{"compound": "gaseous Ni(acac)2", "system": "name: bis(acetylacetonato)nickel", "method": "r2SCAN-D4//ωB97X-D3(BJ)", "remark": "not checked against measurements; a ground state's spin is unsure", "ionisation energy (vertical) [eV]": 7.04, "AIE [eV]": 7.21}
{"compound": "gaseous SnCl2(NHMe2)", "system": "name: dichloro(dimethylamine)tin", "method": "B2GP-PLYP-D3(BJ)//ωB97X-D3(BJ)", "remark": "not checked against measurements", "ionisation energy (vertical) [eV]": 8.97, "AIE [eV]": 8.50, "adiabatic electron affinity (AEA) [eV]": 0.71, "anion vertical electron detachment energy (VEDE) [eV]": 2.01}
{"compound": "gaseous Si(SiH3)F2", "system": "name: difluoro(silyl)silicon", "method": "PBE0-D3(BJ)//ωB97X-D3(BJ)", "remark": "not checked against measurements", "ionisation energy (vertical) [eV]": 8.63, "EA_v [eV]": 1.21, "adiabatic electron affinity (AEA) [eV]": 1.86, "anion vertical electron detachment energy (VEDE) [eV]": 2.37}
{"compound": "gaseous GaMe2I", "system": "name: iododimethylgallium", "method": "CCSD(T)//ωB97X-D3(BJ)", "ionisation energy (vertical) [eV]": 9.15}
{"compound": "gaseous TeI4", "system": "name: tellurium tetraiodide", "method": "PBE0-D3(BJ)//ωB97X-D3(BJ)", "remark": "not checked against measurements", "ionisation energy (vertical) [eV]": 8.34, "adiabatic IE with rearrangement upon ionization [eV]": 7.94, "adiabatic electron affinity (AEA) [eV]": 3.66}
{"compound": "gaseous Mo(CO)4(SMe2)", "system": "name: tetracarbonyl(dimethyl sulfide)molybdenum", "method": "ωB97M-V//ωB97X-D3(BJ)", "remark": "not checked against measurements", "ionisation energy (vertical) [eV]": 7.35, "EA_v [eV]": 0.96, "adiabatic electron affinity (AEA) [eV]": 1.12, "anion vertical electron detachment energy (VEDE) [eV]": 1.42}
{"compound": "gaseous SiPhF2", "system": "name: difluoro(phenyl)silicon", "method": "r2SCAN-D4//ωB97X-D3(BJ)", "remark": "not checked against measurements", "ionisation energy (vertical) [eV]": 8.29, "AIE [eV]": 7.15, "EA_v [eV]": 1.08, "adiabatic electron affinity (AEA) [eV]": 1.65, "anion vertical electron detachment energy (VEDE) [eV]": 2.34}
{"compound": "gaseous SbO2(OH)", "system": "name: hydroxodioxoantimony", "method": "r2SCAN-D4//ωB97X-D3(BJ)", "remark": "not checked against measurements", "ionisation energy (vertical) [eV]": 11.09, "AIE [eV]": 10.77, "EA_v [eV]": 1.63, "adiabatic electron affinity (AEA) [eV]": 3.04, "anion vertical electron detachment energy (VEDE) [eV]": 3.66}
{"compound": "gaseous SnCl(OEt)", "system": "name: chloro(ethoxo)tin", "method": "ωB97M-V//ωB97X-D3(BJ)", "remark": "not checked against measurements", "ionisation energy (vertical) [eV]": 9.88, "AIE [eV]": 9.17, "EA_v [eV]": 0.81, "adiabatic electron affinity (AEA) [eV]": 1.07, "anion vertical electron detachment energy (VEDE) [eV]": 1.25}
{"compound": "gaseous [CuCl]2", "system": "name: copper monochloride dimer", "method": "ωB97M-V//ωB97X-D3(BJ)", "ionisation energy (vertical) [eV]": 9.28}
{"compound": "gaseous CF2=CFCH=CH2", "system": "name: 1,1,2-trifluoro-1,3-butadiene", "method": "B2GP-PLYP-D3(BJ)//ωB97X-D3(BJ)", "ionisation energy (vertical) [eV]": 9.23, "AIE [eV]": 8.85, "adiabatic electron affinity (AEA) [eV]": -0.01}
{"compound": "gaseous AlMePh", "system": "name: methyl(phenyl)aluminium", "method": "r2SCAN-D4//ωB97X-D3(BJ)", "remark": "not checked against measurements", "ionisation energy (vertical) [eV]": 7.00, "AIE [eV]": 6.17, "EA_v [eV]": 0.61, "adiabatic electron affinity (AEA) [eV]": 0.95, "anion vertical electron detachment energy (VEDE) [eV]": 1.24}